Simulation summary

Formula & Symmetry & System & Method & Remark & PAW-sphere p spin population of the atom [electrons] \\
\hline
baddeleyite-type hafnium oxide & - & Lu–Li defect pair (Lu_Hf–Li_i), charge +1, spin 1/2, about C1 symmetry, nucleus: O with 3 Hf at 2.05 to 2.15 Å, 2.7 Å from the atom with the most spin & HSE06 hybrid DFT & - & 0.041 \\
wurtzite GaN & P63mc & Sr on Ga's site, charge +1, spin 1, about Cs symmetry, nucleus: N with 4 Ga at 1.92 to 1.96 Å, 2.84 Å from the atom with the most spin, mean of 2 alike & HSE06 hybrid DFT & - & 0.045 \\
B1 magnesium oxide & - & Fe atom occupying a Mg lattice site (Fe_Mg), charge 0, spin 2, about C2h symmetry, nucleus: O with 5 Mg at 2.10 to 2.12 Å and 1 Fe at 2.12 Å, 2.12 Å from the atom with the most spin, mean of 2 alike & HSE06 hybrid DFT & - & 0.040 \\
monoclinic zirconia & P2_1/c, #14 & Hf–Y defect pair (Hf_Zr–Y_Zr), charge +1, spin 1, about C1 symmetry, nucleus: O with 3 Zr at 2.07 to 2.17 Å, 2.67 Å from the atom with the most spin & HSE06 hybrid DFT & - & 0.052 \\
wurtzite AlN & P63mc & Sc on Al's site next to interstitial N, charge +1, spin 1, about Cs symmetry, nucleus: N with 1 N at 1.26 Å, 2 Al at 1.91 Å and 1 Sc at 2.44 Å, part of the defect, 1.26 Å from the atom with the most spin & HSE06 hybrid DFT & - & 0.458 \\
h-boron nitride & - & O–Si defect pair (O_N–Si_B), at the measured lattice, charge +1, spin 1/2, about Cs symmetry, nucleus: N with 2 B at 1.43 to 1.44 Å and 1 Si at 1.68 Å, 1.68 Å from the atom with the most spin, mean of 2 alike & HSE06 hybrid DFT & - & 0.044 \\
β-Ga2O3 & C2/m & Fe on Ga's site next to Zn on Ga's site, charge +2, spin 3, on the Ga site with 4 O at a mean 1.84 Å and the Ga site with 6 O at a mean 2.00 Å, about C1 symmetry, nucleus: O with 3 Ga at 1.86 to 2.02 Å, 6.53 Å from the atom with the most spin & HSE06 hybrid DFT & the ground state is unsure & 0.196 \\
hexagonal lanthanum oxide & - & Zr–O defect pair (Zr_La–O_i), charge +2, spin 1/2, about C1 symmetry, nucleus: O with 1 Zr at 2.10 Å, 1 O at 2.41 Å and 3 La at 2.52 to 2.57 Å, 2.41 Å from the atom with the most spin & HSE06 hybrid DFT & - & 0.108 \\